DFT results

Task: estimate the DFT (PBEsol) result for the band of the rock of CH3 bonded to Si (mixed with the bend of OH bonded to two Al; the highest in wavenumber of 3 such; 4 modes per cell) at the reacting site after the step O-H* + SiMe3(NMe2) → O-SiMe3* + HNMe2 on hydroxylated α-Al2O3(0001) surface with 15.3 bridging OH groups per nm² (1.4 nm² cell) (remark: not checked against measurements; the product may have lower forms).
Answer: integrated IR absorption intensity per cell, polarised along the surface normal 40 km/mol

Q: What does PBE0-D3(BJ) give for the gas-phase reaction BMe → B + Me (remark: not checked against measurements)?
A: The bond-breaking enthalpy at 298 K is 385.6 kJ/mol and the ΔS of reaction at T = 298 K and p = 1 bar is 125 J/(mol K).

Task: estimate the DFT (PBEsol) result for orthorhombic (oIII, Pca2_1) HfO2 with 1.56% of its oxygen sites left vacant without charge compensation ((111) film at 0% biaxial strain, Hf32O63 cell, uniform polarization reversal through the tetragonal structure) (remark: the same calculation in r2SCAN+rVV10 missed its lab check; real films switch at far lower fields).
Answer: ideal coercive field from the steepest point of the switching energy profile, forward 18.3 MV/cm and intrinsic Ec from the steepest slope of the path (backward) 20.0 MV/cm

Task: estimate the RPBE result for a single Cu adatom at an A step (with a square microfacet), with W in every second site of its edge, of Cu(111) (remark: the slab's magnetism may be an artefact; the added element's arrangement is assumed).
Answer: ΔE(terrace → step foot) -0.842 eV

Q: What does hybrid DFT (HSE06) give for Re on Mo's site beside O on S's site in free-standing monolayer 2H-MoS2 (remark: such sites, shapes and spins missed their lab check)?
A: The d_min(Re–O) in charge state 0 is 2.03 Å, the Bader charge on Re (q = 0) is 1.22 e, the d_min(O–Re) in charge state 0 is 2.03 Å, the Bader charge on O (q = 0) is -1.06 e, the d_min(Re–O) in charge state -1 is 2.03 Å and the Bader charge on Re (q = -1) is 1.24 e.

Q: What does ωB97M-V//ωB97X-D3(BJ) give for gas-phase MoHF fragmenting into MoF and atomic hydrogen (remark: not checked against measurements)?
A: The ΔE_diss(0 K) is 2.59 eV.

Q: What does DFT (PBEsol) give for cubic rocksalt (B1) GaN with magnesium and niobium substituting 4.17% and 2.08% of the cations, respectively (stress-free, one quasi-random Ga45Mg2NbN48 cell) (remark: not checked against measurements)?
A: The a lattice parameter is 4.232 Å.

Q: What does hybrid DFT (HSE06) give for Nb_Si in Si (net spin 1 μB at charge 0 and 2 μB at charge -1) (remark: such values missed their lab check)?
A: The E(q = 0, Req of q = -1) − E(q = 0, Req of q = 0) is 0.03 eV, the Huang–Rhys factor for lattice relaxation after the charge-state change -1 → 0, evaluated in charge state 0 is 1.3, the effective phonon frequency ħΩ for charge state 0 in the 0/-1 configuration coordinate diagram is 26 meV, the E(q = -1, Req of q = 0) − E(q = -1, Req of q = -1) is 0.03 eV, the Huang–Rhys factor for lattice relaxation after the charge-state change 0 → -1, evaluated in charge state -1 is 1.3 and the effective phonon frequency ħΩ for charge state -1 in the 0/-1 configuration coordinate diagram is 26 meV.

Q: What does HSE06 ΔSCF on r2SCAN geometries give for an O atom (neighbours Ga at 1.82 Å (which has 4 O), Ga at 1.83 Å (4 O), Ga at 1.85 Å (4 O)) in amorphous Ga2O3 (defect-free, quenched sample 3) (remark: not checked against measurements; a learned potential made the glass)?
A: The oxygen 1s core-level binding energy minus its mean value in the film without defects is 0.47 eV.

Q: What does scalar-relativistic PBE0 give for an isolated O⁰–Mg⁰ atom pair (lowest electronic state found, head-on collision, by centre-of-mass energy) (remark: not checked against measurements)?
A: The closest-approach distance at 1 eV is 1.365 Å, the closest-approach distance at 3 eV is 1.296 Å, the closest-approach distance at 10 eV is 1.155 Å, the closest-approach distance at 30 eV is 0.958 Å, the closest-approach distance at 100 eV is 0.673 Å and the closest-approach distance at 300 eV is 0.476 Å.

Q: What does LAK + defect scattering theory give for interstitial O in Al2La (Fd-3m) (remark: not checked against measurements)?
A: The dilute-limit defect resistivity per at.% is 25.5 μΩ cm per at.%.

Q: What does PBEsol ΔSCF on r2SCAN+rVV10 geometries give for a C atom (bonded to 3 H and C; one of 2 alike) of intact adsorbed iPrOH on bare NiSi(010), in the setting Pnma, whose b is the shortest axis (coverage 0.89 per nm²) (remark: not checked against measurements; the thin slab distorts; the surface is metastable, as it has a lower form; the hole is probably overscreened in this small cell)?
A: The core-level C 1s binding-energy shift (relative to C bonded to 3 H and C in gaseous iPrOH, after adding the adsorbate-free surface's work function) is -0.43 eV.